First-principles data

1. GdVO4 (I41/amd): r2SCAN+rVV10 mass per unit volume 5.53 g/cm3, formation energy ΔEcp relative to the most competing phases -211 meV/atom, cohesive energy 6.73 eV/atom [measured: density = 5.47 g/cm³ (single crystal)]
2. CuMn₂O₅(OH) (Pmn2₁, No. 31): r2SCAN+rVV10 mean atomic volume 8 Å3/atom
3. EuOs₄Si₂P₂ (I4/mmm, No. 139): DFT (r2SCAN) magnetic moment 0.7 μB/atom
4. Li₂CuSi (F4̄3m, No. 216): DFT (r2SCAN) formation energy -0.3 eV/atom
5. Gd₂Sc₂OsCl₄ (Cc, No. 9), transition: Néel: a cell of disordered spins (PBE+U, then mean field) Néel temperature in the mean-field approximation from disordered local moments 41 K
6. Ni5Ge2B (I4/mcm): DFT-PBE magnetic moment 0.0 μB/atom
7. KIn₃Br₄ (R3m, No. 160): r2SCAN+rVV10 magnetic moment 0.0 μB/atom
8. MnTcI₆ (P312, No. 149), double counting: following, kelvin: 600: PBEsol+DMFT at 600 K with no U on the anions magnetic-ion PDOS normalized to the total DOS at the poorer DMFT gap edge (0 when the gap is absent or determined by a wide band) 16 %